DFT results

cubic yttrium oxide, O-O pair (O(i)–O(i)), charge state +1, total spin 1/2, approximate point group C1 by PBEsol on HSE06 geometries => total net spin on oxygen atoms 1.00 electrons, total net spin on yttrium atoms 0.00 electrons
tetragonal strontium titanate, vanadium-on-Ti substitution, net charge -1, spin quantum number 1, approx. C1 local symmetry by HSE06 hybrid DFT (remark: some of the distortion may be the host's own) => total net spin on oxygen atoms 0.11 electrons, total net spin on strontium atoms 0.01 electrons, total net spin on titanium atoms 0.14 electrons, total net spin on vanadium atoms 1.75 electrons